Simulation summary

[LDA] Sn6As2PSe6 in C2/m (remark: doubtful: it includes the strain energy of another functional's geometry): energy of mixing from Sn2PSe2 and Sn2AsSe2 in the R-3m structure = 1.444 meV/atom